Simulation summary

pristine (100) surface of TiN, reaction ZrCl4 → ZrCl3* + Cl*, 1.16 nm² cell / r2SCAN+rVV10 (remark: not checked against measurements) / reaction energy (from the separated reactants to the adsorbed products): -2.44 eV